First-principles data

- rhombohedral LiLuS₂ in R-3m, #166: PET-OMat-S (machine-learned potential) enthalpy of formation -1.87 eV per atom